OH-terminated α-cristobalite SiO$_2$(101) with 4.9 single Si-OH groups per nm², band of the bend of OH bonded to Si (mixed with the Si-O stretch of OH bonded to Si; motion of the slab's own bonds; the 2nd highest in wavenumber of 3 such; one mode per cell) at the reacting site before the step B-O-H* + HfCl4 → B-O-HfCl3* + HCl (earlier: BCl3 binds at O-H and loses Cl as HCl, then H2O replaces the grafted group's Cl with OH, releasing HCl (twice)), 1.6 nm² surface cell
functional: r2SCAN+rVV10
participation of the named motion in the band: 41 %

pristine Ir(111), band of the skeletal bend at N bonded to two C and two Ir (mixed with the antisymmetric Ir-N stretch of N bonded to two C and two Ir; skeletal bend at Ir bonded to 9 Ir and N; the 2nd highest in wavenumber of 3 such; one mode per cell) at the reacting site before the step SiMe3* → SiMe2* + Me* (earlier: SiMe3(NMe2) dissociates at its bond to NMe2), 1.0 nm² surface cell
functional: r2SCAN+rVV10
participation of the named motion in the band: 45 %

bare Mo(110), band of the rock of CH3 bonded to Al (mixed with the rock of CH3 bonded to Al and Mo; the higher in wavenumber of 2 such; one mode per cell) at the reacting site after the step AlHMe2 → AlMe2* + H*, 1.1 nm² cell
functional: r2SCAN+rVV10
remark: the product may have lower forms
participation of the named motion in the band: 65 %

clean Si(001)-2×1, band of the scissor of GeH2 bonded to Ge (mixed with the scissor of GeH2 bonded to two Ge; one mode per cell) at the reacting site after the step Ge2H6(g) → Ge2H5* + H* (at neighbouring atoms of two dimers in one row (bare Si and bare Ge)), 2.4 nm² cell
functional: r2SCAN+rVV10
remark: the product may have lower forms
participation of the named motion in the band: 69 %

β-Si3N4(0001) with 6.0 NH2 and 6.0 NH per nm², band of the rock of NH2 bonded to Si (one mode per cell) at the reacting site before the step N-MoCl4* + NH3 → N-MoCl3(NH2)* + HCl (earlier: MoCl5 binds at N-H and loses Cl as HCl; one surface proton had also moved), 1.5 nm² cell
functional: r2SCAN+rVV10
participation of the named motion in the band: 80 %

HfO$_2$(-111) (monoclinic, hydroxylated, terminal OH 2.3/nm², bridging OH 2.3/nm²), band of the bend of OH bonded to two Hf (mixed with the bend of SiH bonded to Hf and two O; the 2nd highest in wavenumber of 4 such; one mode per cell) at the reacting site after the step O-H* + SiH3(NSi2H6) → O-SiH3* + disilazane, 1.3 nm² surface cell
functional: r2SCAN+rVV10
remark: the product may have lower forms
participation of the named motion in the band: 60 %

pristine Ru(0001), band of the rock of CH3 bonded to three Ru (mixed with the torsion of CH3 bonded to three Ru; the higher in wavenumber of 2 such; one mode per cell) at the reacting site after the step SiMe3* → SiMe2* + Me* (earlier: SiMe3(NMe2) dissociates at its bond to NMe2), 1.0 nm² surface cell
functional: r2SCAN+rVV10
remark: the product may have lower forms
participation of the named motion in the band: 61 %

(0001)-oriented hexagonal La$_2$O$_3$ with a hydroxylated surface (OH coverage: 10.0 nm⁻²), band of the antisymmetric La-O stretch of OH bonded to three La (mixed with the bend of OH bonded to three La; 2 modes per cell) at the reacting site after the step O-H* + MoO2Cl2 → O-MoO2Cl* + HCl, 1.2 nm² surface cell
functional: r2SCAN+rVV10
remark: one of several forms of this termination; the product may have lower forms; less sure, as it couples to atoms that were held
participation of the named motion in the band: 38 %